Simulation summary

Formula; Symmetry; Theory; Result; experiment
orthorhombic LaTbS3; No. 62; r2SCAN shifted to the HSE06 gap; "long-wavelength index of refraction 2.61; high-frequency dielectric constant 6.80; RI at 589 nm 2.83; long-wavelength refractive-index anisotropy 0.039; birefringence at a wavelength of 589 nm 0.048; direct absorption edge (α = 1 μm⁻¹) 2.41 eV"; -
MgZnSe2; I-42d; r2SCAN+rVV10 shifted to the HSE06 gap; "long-wavelength index of refraction 2.27; high-frequency dielectric constant 5.14; RI at 589 nm 2.38; long-wavelength refractive-index anisotropy 0.007; birefringence at a wavelength of 589 nm 0.009; Abbe number 15"; -
monoclinic Zr2OS3; No. 12; r2SCAN shifted to the HSE06 gap; "long-wavelength index of refraction 2.76; high-frequency dielectric constant 7.61; RI at 589 nm 3.13; long-wavelength refractive-index anisotropy 0.207; birefringence at a wavelength of 589 nm 0.420; direct absorption edge (α = 1 μm⁻¹) 2.19 eV"; -
BaTi4O6; Pmm2; r2SCAN+U shifted to the HSE06 gap; "long-wavelength index of refraction 3.82; high-frequency dielectric constant 14.6; RI at 589 nm 2.41; long-wavelength refractive-index anisotropy 0.283; birefringence at a wavelength of 589 nm 0.635; direct absorption edge (α = 1 μm⁻¹) 0.64 eV"; -
tetragonal BeTe; No. 136; r2SCAN shifted to the HSE06 gap + spin-orbit coupling; "long-wavelength index of refraction 2.55; high-frequency dielectric constant 6.50; RI at 589 nm 2.70; long-wavelength refractive-index anisotropy 0.049; birefringence at a wavelength of 589 nm 0.071; direct absorption edge (α = 1 μm⁻¹) 3.70 eV"; "BeTe (F-43m): refractive index = 2.65 (at 589 nm); BeTe (zinc blende, F-43m): electronic permittivity = 7 (298 K, infrared reflection)"
rhombohedral Na4BaP2; No. 166; r2SCAN+rVV10 shifted to the HSE06 gap; "long-wavelength index of refraction 2.66; high-frequency dielectric constant 7.06; RI at 589 nm 3.28; long-wavelength refractive-index anisotropy 0.118; birefringence at a wavelength of 589 nm 0.198; direct absorption edge (α = 1 μm⁻¹) 1.65 eV"; -
KBiIF3; C2/m; r2SCAN shifted to the HSE06 gap + spin-orbit coupling; "long-wavelength index of refraction 1.98; high-frequency dielectric constant 3.92; RI at 589 nm 2.09; long-wavelength refractive-index anisotropy 0.123; birefringence at a wavelength of 589 nm 0.181; Abbe number 10"; -
monoclinic Ca2NiTa2O8; No. 15; r2SCAN+U shifted to the HSE06 gap; "long-wavelength index of refraction 2.01; high-frequency dielectric constant 4.06; RI at 589 nm 2.05; long-wavelength refractive-index anisotropy 0.045; birefringence at a wavelength of 589 nm 0.046; Abbe number 38"; -
trigonal LuFeTeO6; No. 163; r2SCAN+U shifted to the HSE06 gap; "long-wavelength index of refraction 1.97; high-frequency dielectric constant 3.90; RI at 589 nm 2.02; long-wavelength refractive-index anisotropy 0.085; birefringence at a wavelength of 589 nm 0.095; Abbe number 29"; -
RbK2VBr6; R3; r2SCAN+U+rVV10 shifted to the HSE06 gap; "long-wavelength index of refraction 1.72; high-frequency dielectric constant 2.97; RI at 589 nm 1.77; long-wavelength refractive-index anisotropy 0.007; birefringence at a wavelength of 589 nm 0.003; Abbe number 19"; -
trigonal CsTmCdBr6; No. 149; r2SCAN+rVV10 shifted to the HSE06 gap; "long-wavelength index of refraction 1.75; high-frequency dielectric constant 3.07; RI at 589 nm 1.79; long-wavelength refractive-index anisotropy 0.012; birefringence at a wavelength of 589 nm 0.016; Abbe number 29"; -
MnO(SO4); C2/c; r2SCAN+U shifted to the HSE06 gap; "long-wavelength index of refraction 2.19; high-frequency dielectric constant 4.81; RI at 589 nm 2.42; long-wavelength refractive-index anisotropy 0.443; birefringence at a wavelength of 589 nm 0.503; direct absorption edge (α = 1 μm⁻¹) 2.19 eV"; -
tetragonal TlCuO; No. 119; r2SCAN shifted to the HSE06 gap; "long-wavelength index of refraction 2.77; high-frequency dielectric constant 7.66; RI at 589 nm 3.40; long-wavelength refractive-index anisotropy 0.299; birefringence at a wavelength of 589 nm 0.683; direct absorption edge (α = 1 μm⁻¹) 1.84 eV"; -
Rb4U3O8(AsO4)2; P21/m; r2SCAN shifted to the HSE06 gap + spin-orbit coupling; "long-wavelength index of refraction 1.79; high-frequency dielectric constant 3.22; RI at 589 nm 1.83; long-wavelength refractive-index anisotropy 0.053; birefringence at a wavelength of 589 nm 0.034; Abbe number 25"; -
monoclinic Rb3InOS2; No. 12; r2SCAN+rVV10 shifted to the HSE06 gap; "long-wavelength index of refraction 1.86; high-frequency dielectric constant 3.45; RI at 589 nm 1.92; long-wavelength refractive-index anisotropy 0.107; birefringence at a wavelength of 589 nm 0.132; Abbe number 17"; -
Li2CaPuF8; I-4; r2SCAN shifted to the HSE06 gap; "long-wavelength index of refraction 1.52; high-frequency dielectric constant 2.32; RI at 589 nm 1.53; long-wavelength refractive-index anisotropy 0.028; birefringence at a wavelength of 589 nm 0.030; Abbe number 64"; -